Calculated properties

Task: estimate the HISS result for a substitutional Ta impurity at the Ti site in rutile TiO2 (space group P42/mnm, no. 136) (spin magnetic moments of 0 and 1 μB in charge states +1 and 0, respectively) (remark: depends on the cell's size; this method missed its lab check).
Answer: donor level (+1/0) above Ev 3.41 eV and donor level (+1/0) below Ec 0.74 eV

Task: estimate the DFT (PBEsol) result for diffusion of the pair of substitutional O and a vacancy on N sites along the (10-12) twin boundary in WC-type TaN (remark: not checked against measurements; not relaxed in its magnetic state).
Answer: diffusion barrier along [1-210] 3.47 eV, lowest activation energy for migration along the boundary minus that in the bulk -0.19 eV and migration barrier in the easiest direction minus the bulk's, plus the segregation energy -3.07 eV

Task: estimate the ωB97M-V/SMD//B3LYP-D4 result for the Si-O bond of Si(OH)3-OB(OH)2 (model cluster of borosilicate glass) cleaved in water by two HF units (3 extra explicit H2O, [preassociated etchant] = 1 M, associative mechanism) (remark: this method missed its lab check).
Answer: ΔE‡_elec(gas) contribution to ΔG‡ (25 °C) -9.5 kJ/mol, implicit solvation term in ΔG‡ (25 °C) -3.7 kJ/mol, contribution of the zero-point energy change to the free energy of activation at 25 °C 11.9 kJ/mol, finite-temperature enthalpy correction to the Gibbs free energy barrier (without ZPVE) at 25 °C -4.9 kJ/mol and ΔG‡ − ΔH‡ at 25 °C (entropic term, −TΔS‡) 64.4 kJ/mol

Task: estimate the HSE06 hybrid DFT result for an As vacancy with extra S near the As-terminated In0.5Ga0.5As(001)/Al2O3 interface (distance from interface 1 1.1 Å, within In0.5Ga0.5As, upper (001) face ending in As and adjoining Al2O3) (remark: one site in one model; includes a wider rearrangement of the stack; its depth differs with its charge; not checked against measurements).
Answer: S binding energy at fixed charge state q = -1 (free-atom reference, positive = bound) 4.97 eV

Task: estimate the r2SCAN meta-GGA result for an N vacancy near the interface of Al2O3 on Al0.25Ga0.75N(0001) (6.1 Å into the Al0.25Ga0.75N from interface 2, the N face, (000-1), of Al0.25Ga0.75N against Al2O3, total charge +1, reaction: the N vacancy + H2 → 2 H on its cations) (remark: one path at one site in one model; the H2 is bound to the site; the start was held apart, and is no minimum; a doubtful saddle; no saddle lies above both ends; only H's modes are counted; not checked against measurements).
Answer: forward-barrier shift from zero-point motion with hydrogen 0.000 eV, forward-barrier shift from zero-point motion with deuterium 0.000 eV, zero-point energy correction to the reverse barrier for hydrogen 0.057 eV, ZPVE correction to the reverse reaction barrier with D 0.040 eV, zero-point energy of the products minus that of the reactants, with hydrogen -0.057 eV and zero-point energy contribution to ΔE of reaction, with deuterium -0.040 eV

Q: What does r2SCAN meta-GGA give for phosphorus trapped by the silicon vacancy in tetragonal WSi2 (space group I4/mmm, no. 139) (remark: not checked against measurements)?
A: The log₁₀(N_vac/N_host) for a trapped P fraction of 0.5 at T = 100 °C is -109.3, the log₁₀(N_vac/N_host) for a trapped P fraction of 0.5 at T = 400 °C is -60.5 and the log₁₀(N_vac/N_host) for a trapped P fraction of 0.5 at T = 800 °C is -37.9.

Q: What does rev-vdW-DF2//r2SCAN+rVV10 give for the reaction SiCl2(g) + CH3* → CH2(SiHCl2)* (insertion in a surface bond) at a surface Si atom on otherwise H-terminated 4H-SiC(11-20) (hydrogen attached to an adjacent carbon atom, in-plane cell area 1.07 nm²) (remark: not checked against measurements)?
A: The E(pre-reaction complex) − E(surface) − E(gas-phase reactant) is -0.67 eV and the E(product) − E(separated reactants) is -1.59 eV.

Task: estimate the r2SCAN meta-GGA result for the complex formed by a substitutional Y impurity at the Al site and a substitutional Zr impurity at the Al site in wurtzite AlN (defect charge of +1).
Answer: N Bader charge (one atom, 1.3 Å from the defect center) -2.06 e, N Bader charge (one atom, 2.0 Å from the defect center) -2.20 e, mean Bader charge per atom for 2 N atoms lying 2.7 Å from the defect center -2.27 e, mean Bader charge per atom for 2 N atoms lying 3.1 Å from the defect center -2.19 e, mean Bader charge per atom for 2 N atoms lying 3.3 Å from the defect center -2.40 e and N Bader charge (one atom, 3.6 Å from the defect center) -2.28 e

Q: What does HSE06 hybrid DFT give for a substitutional Se impurity at the O site in monoclinic HfO2 (charge -1, spin 1/2, on the O site with 3 Hf at a mean 2.08 Å, about C1 symmetry, nucleus: O with 4 Hf at 2.13 to 2.27 Å, 2.13 Å from the atom with the most spin)?
A: The isotropic hyperfine interaction with the oxygen-17 nucleus is 0.93 MHz, the A_dip(¹⁷O) (A∥ = A_iso + 2A_dip) is -6.33 MHz, the ¹⁷O nuclear quadrupole coupling e²Qq/h is -0.40 MHz, the η_EFG is 0.40, the site spin magnetisation (Voronoi-cell integration) is 0.076 electrons and the local p-channel spin population (PAW-sphere projection) is 0.014 electrons.

Task: estimate the CCSD(T)//ωB97X-D3(BJ) result for the bimolecular gas-phase exchange TiH2F2 + SiH4 → TiH3F + SiH3F (remark: not checked against measurements).
Answer: enthalpy of reaction at 298 K 109.5 kJ/mol

Q: What does optB88-vdW//rev-vdW-DF2 give for an adlayer of atomic Cl on Al-terminated Ni2Al3(10-11) (1.21 nm² cell) (remark: not checked against measurements; the surface itself rearranges; at best metastable in rev-vdW-DF2; may be far too high, as forms that rebuild the surface were set aside)?
A: The average formation energy per adsorbed species at 12.4 per square nanometre, relative to Cl2 in the gas phase is -1.99 eV.

Task: estimate the r2SCAN+rVV10 result for a single Fe adatom on bare TiC(100) (remark: this method missed its lab check on metal adatoms).
Answer: adsorption energy referenced to the isolated gas-phase atom (negative if bound) -3.020 eV